{"compound": "monoclinic ScCu2InO4", "space_group": "C2/m, no. 12", "system": "Sr_Sc defect, 1 out of 4", "method": "r2SCAN", "net spin moment of the cell [μB]": 1, "largest spin moment on one atom [μB]": 0.160}
{"compound": "InAl3P3As", "space_group": "Pmm2", "system": "neutral Al vacancy (site 3 of 3), 32-atom cell", "method": "OFR2", "remark": "doubtful: the moment doesn't fit the electron count, so bands are partly filled on this k-mesh", "net spin moment of the cell [μB]": 1.666, "largest spin moment on one atom [μB]": 0.268}